DFT results

Within r²SCAN+rVV10, BaV$_{2}$CoO$_{8}$ in No. 147 is found to have a largest spin moment on one atom of 3.276 μB.